DFT results

| compound | system | method | remark | result |
|---|---|---|---|---|
| C on Ga's site with added H near the interface of Al2O3 on GaN(0001) | depth 5.9 Å in the GaN, Ga-polar (0001) face against Al$_2$O$_3$, interface 1 | HISS | one site in one model; a metastable level in HSE06; the passivant doesn't stay bonded at the defect; the same calculation in HSE06 missed its lab check | transition level above valence band of GaN (+2/+1) 2.60 eV; transition level above valence band of GaN (+1/0) 2.55 eV |
| H interstitial at SiO$_2$/polar GaN interfaces | 4.8 Å from interface 2 toward the GaN bulk, N-polar GaN(000$\bar{1}$) in contact with SiO$_2$, +1 charge state bonded to 1 N, -1 charge state bonded to 3 Ga | r2SCAN | one site in one model; one charge is only metastable; the same calculation in HSE06 missed its lab check | transition level above valence band of GaN (+1/0) 3.00 eV |
| dangling bond on an N atom bonded to three Ga, near the Si$_3$N$_4$–GaN(1$\bar{1}$00) interface | 1.1 Å from interface 2 on the GaN side | HISS | one site in one model; the same calculation in HSE06 failed its lab check on Si and SiC | transition level above valence band of GaN (0/-1) 2.03 eV |
| V_N–F complex near the HfO$_2$/GaN(0001) interface | depth 1.5 Å in the GaN, Ga-polar (0001) face against HfO$_2$, interface 1 | r2SCAN | one site in one model; a metastable level in HSE06; includes a wider rearrangement of the stack; the same calculation in HSE06 missed its lab check | transition level above valence band of GaN (+2/+1) 2.28 eV |
| Ga vacancy-2H complex in the near-interface region of Al$_2$SiO$_5$ on GaN(0001) | depth 3.5 Å in the GaN, Ga-polar (0001) face against Al$_2$SiO$_5$, interface 1 | HSE06 | one site in one model; a metastable level; includes a wider rearrangement of the stack; an unsure charge correction; this method missed its lab check | transition level above valence band of GaN (+3/+2) 1.72 eV |